Task: estimate the r2SCAN+rVV10 result for C10H10Cl2N2O8 (P21/c).
Answer: formation energy -0.13 eV per atom

Task: estimate the r2SCAN+rVV10 result for RaLiSb (P63/mmc).
Answer: formation energy -1.05 eV per atom

Q: What does r2SCAN give for Zn6HfMg2 (Immm)?
A: The formation energy is -0.10 eV per atom.

Q: What does r2SCAN+U+rVV10 give for CrH2Cl6 (C2/c)?
A: The formation energy is -0.79 eV per atom.